DFT results

α-B6O(01-12) contacted by tetragonal Zr3Te(110) was studied in r²SCAN+rVV10 with HSE06 band edges (remark: this method failed a lab check: a barrier's change between two metals on one substrate), where its electron barrier equals 0.687 eV and its hole barrier equals 2.12 eV.
the hexagonal CdS(10-10)/rhombohedral Tl2O(0001) heterojunction was studied in r²SCAN+rVV10 with HSE06 band edges, where its valence offset (film less substrate) equals -0.767 eV and its conduction offset (film less substrate) equals 0.461 eV.
Within r2SCAN, an AuLa gate on a-HfO2 (remark: a learned potential made the glass) is found to have a work function of the parted electrode of 2.65 eV and a unrelaxed work of separation of 2.72 J/m².
B1 MgO(100) contacted by cubic NiAl(110) was studied in r²SCAN+rVV10 with HSE06 band edges (remark: this method failed a lab check: a barrier's change between two metals on one substrate), where its electron barrier equals 3.32 eV and its hole barrier equals 3.37 eV.
intermetallic Nb6AuIn in P4/mmm, no. 123 was studied in r2SCAN, where its density equals 9.85 g/cm³, its energy above competing phases equals 27 meV/atom, its cohesive energy equals 5.64 eV/atom and its states at Fermi level equals 0.78 per eV per atom.
P42/mnm IrO2(100) on Fm-3m CaO(100) was studied in r²SCAN+rVV10 (remark: this method failed a lab check: work of separation), where its work of separation equals 0.649 J/m².
Within r²SCAN+rVV10 with HSE06 band edges, B1 MgO(100) contacted by cubic YH2(110) (remark: this method failed a lab check: a barrier's change between two metals on one substrate) is found to have an electron barrier of 1.94 eV and a hole barrier of 4.75 eV.
Within r²SCAN+rVV10, a film of orthorhombic SrGd2O4(001) on cubic SiGe(110) is found to have a work of separation of 1.47 J/m², a shortest distance across of 1.71 Å and an interface dipole of -1.96 eV.
BrLa3S4 in Pnma, no. 62 was studied in r²SCAN+rVV10, where its volume equals 25.8 Å³/atom.
P-3m1 TiS2(0001) on Fm-3m BaF2(111) was studied in r²SCAN+rVV10 with HSE06 band edges, where its valence offset (film less substrate) equals 2.93 eV and its conduction offset (film less substrate) equals -5.30 eV.
the α-CaF2(110)/rhombohedral Y6WO12(01-12) heterojunction was studied in r²SCAN+rVV10 with HSE06 band edges, where its valence offset (film less substrate) equals -2.79 eV and its conduction offset (film less substrate) equals 2.29 eV.
a PtSb gate on a-HfO2 was studied in r²SCAN with HSE06 band edges (remark: a learned potential made the glass; doubtful), where its hole barrier equals 3.11 eV.
a film of hexagonal TaS2(0001) on rhombohedral CdCl2(0001) was studied in r²SCAN+rVV10 (remark: this method failed a lab check: work of separation), where its work of separation equals 0.217 J/m².
Th2Zr2Ir in I4/mmm was studied in r2SCAN, where its magnetic moment equals 0.00 μB/atom.
a film of trigonal La2O2S(01-11) on tetragonal Th2N2Te(102) was studied in r²SCAN+rVV10, where its work of separation equals 0.831 J/m², its shortest distance across equals 2.43 Å and its interface dipole equals -0.484 eV.
Within r²SCAN with hybrid band edges, 4H-SiC with an a-Ba0.8Sc0.2O1.1 overlayer (remark: a learned potential made the glass; this method failed a lab check: barrier for electrons) is found to have an electron barrier of 0.181 eV.